Q: What does DFT-PBE give for Cu2AlSe2 (space group I4/mmm) (in the Cu2TlSe2 lattice)?
A: The density of states within about 0.2 eV of the Fermi level is 0.515 states/eV per atom.

Q: What does LAK give for Sn3Se4Te2 (space group P3m1)?
A: The density of states within about 0.2 eV of the Fermi level is 0.183 states/eV per atom.

Task: estimate the DFT (LDA) result for IrMoO5 (space group Amm2) (ε_biax = -2.4% in the (001) plane).
Answer: density of states within about 0.2 eV of the Fermi level 0.262 states/eV per atom, energy relative to the unstrained cell 30.27 meV/atom and mean in-plane stress, positive in tension -16.71 GPa

Q: What does DFT-PBEsol give for FeCoNi2 (space group R3m) (at a pressure of 6 GPa)?
A: The density of states within about 0.2 eV of the Fermi level is 1.191 states/eV per atom, the spin polarisation near the Fermi level is -73.72 % and the largest spin moment on one atom is 2.708 μB.